## La5Ru3Ga2 (space group I213)
DFT-r2SCAN results
rigidity modulus: 24 GPa
Young's modulus (Y): 65 GPa

## Cu3PSe4 (space group Pmn21)
DFT-r2SCAN results
formation energy: -0.21 eV per atom

## ZrNi4Sn (space group F-43m, no. 216)
DFT-PBEsol results
formation energy: -0.42 eV per atom

## Zr4SiC3 (space group P6_3/mmc, no. 194)
DFT-r2SCAN results
formation energy: -0.94 eV per atom

## layered perovskite Sr2IrO4, compare: mixture
RPBE against the same mixture relaxed again results
E_RPBE(compound) − E_RPBE(competing-phase mixture): 19 meV per atom

## BiAsTeSe2 (space group R3m, no. 160)
QSGW results
computed band-gap energy: 0.57 eV

## LaCu6Si2 (space group P4/mmm, no. 123)
DFT-r2SCAN results
magnetization M: 0.00 μB/atom

## LuOsB2 (space group Pnma, no. 62)
DFT-r2SCAN results
weighted surface energy of the Wulff shape: 2.38 J m⁻²
area fraction of the dominant facet family in the Wulff shape: 21 %
degree of flatness of the equilibrium particle shape: 1.16
degree of elongation of the equilibrium particle shape: 1.02
Wadell sphericity of the Wulff polyhedron: 0.96
ΔEf (5 nm particle): -0.465 eV per atom

## NaAu4Cd2(111) surface (space group I4/mmm, no. 139)
DFT-r2SCAN results
electron work function: 4.16 eV

## ZrGe2 (space group Cmcm, no. 63)
DFT-PBEsol results
density: 7.37 g/cm3
energy above the lowest-energy combination of other phases: -98 meV per atom
DOS at the Fermi level: 0.27 per eV per atom

## TiAs(10-10) surface (space group P6_3/mmc, no. 194)
r2SCAN+rVV10 results
electron work function: 4.43 eV

## CaY2O4(100) surface (space group Pnma, no. 62)
DFT-r2SCAN results
surface energy γ: 1.11 J m⁻²